First-principles data

According to r2SCAN+SOC, TiNbMo (Imma) has a DOS near E_F (about ±0.2 eV) of 1.082 states/eV per atom.
According to DFT-PBEsol, YCoAl5 (P4/mmm) has a DOS near E_F (about ±0.2 eV) of 0.275 states/eV per atom, a polycrystalline shear modulus in the Voigt-Reuss-Hill approximation of 75.19 GPa, a VRH-averaged elastic modulus E of 180.2 GPa, an elastic tensor component C11 of 207.8 GPa, an elastic tensor component C12 of 44.27 GPa and an elastic tensor component C13 of 44.54 GPa.
At the DFT-HSE06 level, TaAlIr3 (Cmcm) shows a DOS near E_F (about ±0.2 eV) of 0.307 states/eV per atom.
According to r2SCAN+SOC, PdAu4Sn (C2/m) has a DOS near E_F (about ±0.2 eV) of 0.328 states/eV per atom.
According to DFT-PBEsol, TiNbMoAl (P4mm) ([001]–[110] shear strain: +1.8%) has a DOS near E_F (about ±0.2 eV) of 0.490 states/eV per atom, a mean magnitude of the group velocity on the Fermi surface of 2.908 10⁵ m/s, an E_strained − E_unstrained of 1.332 meV atom⁻¹ and a τ of 1.448 GPa.
At the r2SCAN+rVV10 level, NiCuAl (Imm2) shows a DOS near E_F (about ±0.2 eV) of 0.432 states/eV per atom, a mean magnitude of the group velocity on the Fermi surface of 6.490 10⁵ m/s, a Drude plasma energy ħω_p averaged over directions of 7.019 eV and a direction-averaged ρλ of 7.221 10⁻¹⁶ Ω m².
At the DFT-HSE06 level, Ag5Cu3 (P4/mmm) (uniaxial [110] strain of +1.5%) shows a DOS near E_F (about ±0.2 eV) of 0.228 states/eV per atom, an E_strained − E_unstrained of 0.969 meV atom⁻¹ and a uniaxial normal stress (compression negative) of 1.212 GPa.
At the rVV10+SOC level, VTe2 (P6_3mc) shows a DOS near E_F (about ±0.2 eV) of 0.899 states/eV per atom, a largest atomic spin magnetic moment of 1.299 Bohr magnetons and a maximum on-site orbital magnetic moment (absolute value) of 0.039 Bohr magnetons.
According to DFT-PBEsol, HfWZr2C4 (Pmmm) (keeping the HfWTi2C4 lattice) has a DOS near E_F (about ±0.2 eV) of 0.297 states/eV per atom.
According to optB86b-vdW, Ru2Si (P-62m) has a DOS near E_F (about ±0.2 eV) of 0.749 states/eV per atom.
According to DFT-HSE06, SnPt3Ge2 (P6/mmm) (keeping the SnCo3Ge2 lattice) has a DOS near E_F (about ±0.2 eV) of 0.295 states/eV per atom.
At the DFT (LDA) level, ordered Sn0.5Ge0.5 (R-3m) (at 0.5 GPa) shows a DOS near E_F (about ±0.2 eV) of 0.177 states/eV per atom and a mean magnitude of the group velocity on the Fermi surface of 5.163 10⁵ m/s.
According to DFT (LDA), MgPd2Cu (Fm-3m) has a DOS near E_F (about ±0.2 eV) of 0.175 states/eV per atom, a mean magnitude of the group velocity on the Fermi surface of 9.657 10⁵ m/s, a polycrystalline shear modulus in the Voigt-Reuss-Hill approximation of 58.44 GPa, a VRH-averaged elastic modulus E of 156.0 GPa, an elastic tensor component C11 of 194.2 GPa and an elastic tensor component C12 of 139.1 GPa.
At the DFT-PBEsol level, PdCo8 (I4/mmm) shows a DOS near E_F (about ±0.2 eV) of 1.033 states/eV per atom, a spin polarisation of the electronic states near the Fermi level of -70.67 %, a polycrystalline shear modulus in the Voigt-Reuss-Hill approximation of 110.5 GPa, a VRH-averaged elastic modulus E of 286.0 GPa, an elastic tensor component C11 of 406.3 GPa and an elastic tensor component C12 of 102.3 GPa.
According to MS-PBEl, Ta2V (I4/mmm) (keeping the Ta2Nb lattice) has a DOS near E_F (about ±0.2 eV) of 1.701 states/eV per atom and a mean magnitude of the group velocity on the Fermi surface of 3.650 10⁵ m/s.
At the r2SCAN+rVV10 level, ZnFeSe2 (P-4m2) (remark: not the ground state) shows a DOS near E_F (about ±0.2 eV) of 0.385 states/eV per atom, a mean magnitude of the group velocity on the Fermi surface of 2.298 10⁵ m/s, a spin polarisation of the electronic states near the Fermi level of -99.89 % and a largest atomic spin magnetic moment of 3.419 Bohr magnetons.
According to AM05, CaY2Pt3 (P4/mmm) (keeping the CaSc2Pt3 lattice) has a DOS near E_F (about ±0.2 eV) of 0.429 states/eV per atom.
According to DFT-HSE06, BaRu2BGe2 (P4/mmm) has a DOS near E_F (about ±0.2 eV) of 0.242 states/eV per atom.
According to DFT-PBEsol, AgCu5 (R32) has a DOS near E_F (about ±0.2 eV) of 0.329 states/eV per atom, a Drude plasma energy ħω_p averaged over directions of 8.088 eV, a basal-plane Drude plasma energy ħω_p of 8.322 eV, an unscreened plasma frequency along c of 7.599 eV, a direction-averaged ρλ of 7.604 10⁻¹⁶ Ω m² and an ab-plane ρ × λ of 7.092 10⁻¹⁶ Ω m².
According to r2SCAN+rVV10, Y2NiCuC (P4/mmm) has a DOS near E_F (about ±0.2 eV) of 0.578 states/eV per atom.
According to DFT-HSE06, HfSi2 (P6_222) has a DOS near E_F (about ±0.2 eV) of 0.277 states/eV per atom.
According to MS-PBEl, Hf4NiSi (I422) has a DOS near E_F (about ±0.2 eV) of 1.099 states/eV per atom.
According to DFT (LDA), Co2SnSi2 (P-3m1) (on the lattice of Co2AlSi2) has a DOS near E_F (about ±0.2 eV) of 0.345 states/eV per atom.
At the DFT-HSE06 level, Ta2VC2 (R-3m) shows a DOS near E_F (about ±0.2 eV) of 0.266 states/eV per atom.
According to DFT-HSE06, Ba2RuRhGe2 (P-4m2) (uniaxial [100] strain of -1%) has a DOS near E_F (about ±0.2 eV) of 0.694 states/eV per atom, an E_strained − E_unstrained of 0.985 meV atom⁻¹ and a uniaxial normal stress (compression negative) of -1.076 GPa.
At the MS-PBEl level, Nb4Au3 (P6/mmm) (remark: doubtful) shows a DOS near E_F (about ±0.2 eV) of 0.908 states/eV per atom.
At the PBEsol+SOC level, YTi5Al4 (P4/mmm) shows a DOS near E_F (about ±0.2 eV) of 1.040 states/eV per atom.
At the vdW-DF-cx level, SrCuZnGa2 (I-4m2) shows a DOS near E_F (about ±0.2 eV) of 0.447 states/eV per atom.
According to rev-vdW-DF2, 3R-TaSe2 (R3m) (at 2 GPa) has a DOS near E_F (about ±0.2 eV) of 0.805 states/eV per atom and a mean magnitude of the group velocity on the Fermi surface of 2.751 10⁵ m/s.
According to DFT-HSE06, In2GaAsBi2 (I-4m2) (keeping the In2GaAsSb2 lattice) has a DOS near E_F (about ±0.2 eV) of 0.017 states/eV per atom.
According to AM05, Ti2RuAl3 (P3m1) has a DOS near E_F (about ±0.2 eV) of 0.954 states/eV per atom.
At the DFT-r2SCAN level, MnCo2Ge (Fm-3m) ((001) plane strained biaxially by -3%) shows a DOS near E_F (about ±0.2 eV) of 0.310 states/eV per atom, a mean magnitude of the group velocity on the Fermi surface of 5.400 10⁵ m/s, a spin polarisation of the electronic states near the Fermi level of 82.38 %, a largest atomic spin magnetic moment of 3.200 Bohr magnetons, an E_strained − E_unstrained of 19.54 meV atom⁻¹ and a mean in-plane normal stress in the tension-positive convention of -9.001 GPa. Measurements on unstrained MnCo2Ge (L21, Fm-3m) find an ordered moment of 3.6 μB (for Mn).